DFT results

Task: estimate the PW91+SOC result for Cu7In3 in C2.
Answer: density of states within about 0.2 eV of the Fermi level 0.264 states/eV per atom